We ran r2SCAN+SOC on a neutral vacant zinc site (next to 14 Zn) in HfAgZn14 (Amm2) (supercell size: 32 atoms) and found that its density of states within about 0.4 eV of the Fermi energy is 0.283 states/eV per atom.